Co2Pd3Ni (Cm), copper dopant on a nickel site, 1/6 substitution by DFT-r2SCAN -> density of states within about 0.4 eV of the Fermi energy 0.854 states/eV per atom, degree of spin polarisation around EF -66.00 %, net μ_spin per cell 34.06 μB, largest atomic spin magnetic moment 2.229 μB
TiMo3S2Te6 (P3m1), bismuth dopant on a tellurium site (site 1 of 6), 1/24 substitution by r²SCAN+rVV10 -> unit-cell parameter a 3.459 Å, cell length c 27.63 Å, mean distance between the dopant and its 3 nearest neighbours 2.992 Å, atomic volume change ΔΩ/Ω0 -0.213 %
HfTi3C2N2(110) surface (P4mm), t_film = 4.4 Å by vdW-DF-C09 -> vacuum work function 3.00 eV
CaSi2O5 (P-1), In substituting for Si (site 5 of 5), 1 in 8 by SCAN+rVV10 -> theoretical largest energy gap near the Fermi level 2.926 eV, theoretical energy of the lowest unoccupied state relative to the highest occupied state 1.356 eV
BaCuSe2, (001) slab, thickness t ≈ 9 Å (ordered-cell indices), S substitution at the outermost Se sites by HISS -> vacuum work function 5.32 eV
TiCo6Al5 (Cmmm), neutral vacant cobalt site (next to 6 Al and 2 Ti), 36-atom simulation cell by DFT-r2SCAN -> density of states within about 0.4 eV of the Fermi energy 0.479 states/eV per atom
tausonite (strontium titanium trioxide), neutral vacant oxygen site, 40-atom simulation cell by DFT-r2SCAN -> mean outward NN displacement Δr around the defect 0.081 Å, maximum host-atom displacement 0.106 Å
Ta12Cr (R-3m), (10-11) surface, 13.8 Å film by HSE12 -> vacuum work function 4.19 eV
Au4Cu3In (C2/m), neutral copper-on-gold antisite, 32-atom cell, chemical potentials of the pure elements by DFT (LDA) (remark: doubtful: it includes the strain energy of another functional's geometry) -> ΔEf 0.57 eV
Mg5Zn(10-10) surface (R32), t_film = 9.2 Å by DFT-r2SCAN -> surface energy σ 0.77 J/m²
Hf6CO2 (P-31m) by SevenNet-0 (machine-learned potential) -> G_VRH 41.66 GPa, Young's modulus (Voigt–Reuss–Hill average) 115.5 GPa, elastic tensor component C11 236.0 GPa, elastic tensor component C12 152.1 GPa, elastic tensor component C13 138.1 GPa, elastic tensor component C33 207.8 GPa
Mg2CdZn2Se5 (I-4m2) by DFT-r2SCAN -> theoretical Eg^dir 1.985 eV
TaNiGe (P-62m), neutral vacant germanium site (next to 3 Ni and 6 Ta), 27-atom simulation cell by r²SCAN-L -> density of states within about 0.4 eV of the Fermi energy 0.706 states/eV per atom
Ga2PAs (Pmc21), neutral vacant arsenic site (site 1 of 2), 32-atom cell, chemical potentials of the pure elements by DFT-r2SCAN -> ΔEf 3.54 eV
Cu3AuAg6 (C2) by DFT-PBEsol (remark: doubtful: the k-mesh, or the interpolation on it, may be too coarse) -> density of states within about 0.4 eV of the Fermi energy 0.270 states/eV per atom
TiVO4(100) surface (Pmma), t_film = 7.6 Å by DFT-r2SCAN -> vacuum work function 5.12 eV
Ag2In(001) surface (I41/amd), t_film = 12.6 Å by DFT-HSE06 -> vacuum work function 4.12 eV
Sr2Au3Ga (Pmm2), aluminum dopant on a gallium site, 1/4 substitution by DFT-PBEsol -> density of states within about 0.4 eV of the Fermi energy 0.520 states/eV per atom
FeSi2 (P4/mmm), Na substituting for Fe, 5.56% Na by DFT-r2SCAN -> density of states within about 0.4 eV of the Fermi energy 0.389 states/eV per atom
FeCoPt4Ni4 (P4mm), (110) surface, 3.8 Å film by HISS (remark: doubtful: it includes the strain energy of another functional's geometry) -> surface energy σ 1.91 J/m²
MnAlSi (P4/nmm) by DFT-PBEsol -> unit-cell parameter a 3.788 Å, cell length c 5.707 Å, D_calc 4.462 g/cm^3, mean NN distance 2.427 Å, shortest interatomic distance d_min 2.394 Å
HgTeCl (P-1), two-dimensional crystal, 2-layer slab by r²SCAN+D3(BJ)+SOC -> theoretical band gap 1.23 eV
cuprous hexafluoroantimonate (CuSbF6) (Fm-3m), germanium dopant on an antimony site, 1/4 substitution by DFT-r2SCAN -> density of states within about 0.4 eV of the Fermi energy 0.257 states/eV per atom, degree of spin polarisation around EF -80.02 %, net μ_spin per cell 1.002 μB, largest atomic spin magnetic moment 0.315 μB
Hf3Si2 (P4/mbm), niobium dopant on a hafnium site (6-fold site), 2.78% Nb-doped by DFT-r2SCAN -> unit-cell parameter a 6.996 Å, cell length c 3.650 Å, mean distance between the dopant and its 6 nearest neighbours 2.733 Å, atomic volume change ΔΩ/Ω0 -0.419 %
TaSiC2 (Cm) by optB88-vdW -> density of states within about 0.4 eV of the Fermi energy 0.321 states/eV per atom
2H-tungsten(IV) selenide (P63/mmc), nickel dopant on a tungsten site, 1/18 substitution by HSE06+D3(BJ) -> substitution energy E_sub 3.83 eV
YZrCo2 (P4/mmm) by DFT-HSE06 -> density of states within about 0.4 eV of the Fermi energy 0.446 states/eV per atom, degree of spin polarisation around EF 22.21 %, largest atomic spin magnetic moment 1.613 μB
Nb3S4 (P63/m), bromine dopant on a sulfur site (6-fold site), 1/16 substitution by DFT-r2SCAN -> density of states within about 0.4 eV of the Fermi energy 0.398 states/eV per atom
Y2PdAu3Al4 (P-4m2), Pt substituting for Pd, 1 in 4 by DFT (LDA) -> density of states within about 0.4 eV of the Fermi energy 0.487 states/eV per atom
MgCd4SeTe4 (Cm), neutral vacant tellurium site (site 2 of 4), 30-atom simulation cell by DFT-PBEsol -> theoretical largest energy gap near the Fermi level 1.250 eV, theoretical energy of the lowest unoccupied state relative to the highest occupied state 1.250 eV
MgSc2Pd3(10-10) surface (P-3m1), t_film = 4.0 Å by DFT-r2SCAN -> surface energy σ 1.42 J/m²
Mg3ZnSe4 (P-43m), antimony dopant on a selenium site, 1/16 substitution by BLYP+D3(BJ) (remark: doubtful: it includes the strain energy of another functional's geometry) -> substitution energy E_sub 3.57 eV